## NaAuIn2 (Cmcm)
DFT (r2SCAN) results
width of hyperbolic range: 0.00 eV
mean interband ε2 from 800 to 2500 nm: 37

## Gd4SnSe3 (I4/mmm)
r2SCAN+rVV10 results
nearest neighbours (Gd–Se): 2.92 Å
nearest neighbours (Gd–Sn): 2.96 Å